1. RbAuGa2Br8 in P-3: r2SCAN+rVV10 shifted to the HSE06 gap refractive index n (λ → ∞) 1.95, ion-clamped dielectric constant 3.79, real refractive index (589 nm) 2.01, long-wavelength birefringence 0.006, birefringence at a wavelength of 589 nm 0.006, photon energy at which the direct absorption coefficient reaches 1 μm⁻¹ 3.37 eV
2. C10H11NO3S in P-1: r2SCAN+rVV10 shifted to the HSE06 gap refractive index n (λ → ∞) 1.75, ion-clamped dielectric constant 3.06, real refractive index (589 nm) 1.79, long-wavelength birefringence 0.288, birefringence at a wavelength of 589 nm 0.330, Vd 25